DFT results

Within DFT-LDA, ordered Mg₀.₂₅Hg₀.₇₅Te (space group P4̄m2) is found to have an average volume per atom of 33 Å³ per atom.
Hg₃STe₂ (space group Imm2) was studied in r²SCAN (remark: doubtful), where its average volume per atom equals 32 Å³ per atom.
Within r²SCAN, Ti₂MoSiGe₅ (space group C2) is found to have an average volume per atom of 15 Å³ per atom.
Ba₂MnB₂O₆ (space group C2/m) (FM) was studied in GGA-PBEsol, where its average volume per atom equals 13 Å³ per atom.
LaInMgTeSe₂ (space group Pm) was studied in GGA-PBEsol, where its average volume per atom equals 32 Å³ per atom.
PrNiSi (space group I4₁md) was studied in GGA-PBEsol, where its average volume per atom equals 18 Å³ per atom.
Within HSE, Ta₃VNi₂ (space group Fmm2) is found to have an average volume per atom of 15 Å³ per atom.
Within PET-OMat-S (machine-learned potential), BeCdHg4Zn2Te8 (space group Cm) is found to have an average volume per atom of 33 Å³ per atom.